ordered In0.75Ga0.25As0.625Sb0.375 in No. 6; r2SCAN+SOC; calculated highest occupied to lowest unoccupied eigenvalue gap: 0.034 eV
ordered Ge0.125Si0.875 in No. 12, neutral Va_Si center (site 1 of 7), 48 atoms per supercell; r2SCAN; calculated highest occupied to lowest unoccupied eigenvalue gap: 0.000 eV
ZnSnSe2 in No. 59; vdW-DF-C09; calculated highest occupied to lowest unoccupied eigenvalue gap: 0.000 eV
ordered Cd0.5Hg0.5Se0.75Te0.25 in No. 156, Sb_Se center (next to 1 Cd and 3 Hg), substituted fraction x = 1/12; vdW-DF3-opt1; calculated highest occupied to lowest unoccupied eigenvalue gap: 0.000 eV
delafossite copper(I) aluminate in No. 166, Bi_Cu center, substituted fraction x = 1/13; PBEsol; calculated highest occupied to lowest unoccupied eigenvalue gap: 0.098 eV
cubic hafnium vanadate in No. 205, Ag_V center, substituted fraction x = 1/8; PBEsol; calculated highest occupied to lowest unoccupied eigenvalue gap: 0.133 eV
γ-CuMoO4 in P-1, N substituting for O (site 6 of 12), 1 in 24; HSE06; calculated highest occupied to lowest unoccupied eigenvalue gap: 1.004 eV; total magnetic moment per cell: 5 μB; maximum spin magnetic moment on a single atom: 0.774 μB
stannite-type copper zinc tin sulphide, Ta_Cu center, substituted fraction x = 1/8; PBEsol; calculated highest occupied to lowest unoccupied eigenvalue gap: 0.000 eV
In4GaN5 in R3m, neutral F interstitial, 30-atom cell; rVV10; calculated highest occupied to lowest unoccupied eigenvalue gap: 0.000 eV
Ni2AgAsO6 in No. 146, neutral Va_As center, 40 atoms per supercell; r2SCAN; calculated highest occupied to lowest unoccupied eigenvalue gap: 0.179 eV
Bi4Ga4CdS in No. 8, neutral Li_i center, 30 atoms per supercell; HSE06; calculated highest occupied to lowest unoccupied eigenvalue gap: 0.000 eV
Cu2ZnSnSe4 in I-42m, Te substituting for Cu, 1 in 8; HSE06 (remark: doubtful: a missing or small moment may come from starting with too little spin, or none); calculated highest occupied to lowest unoccupied eigenvalue gap: 0.000 eV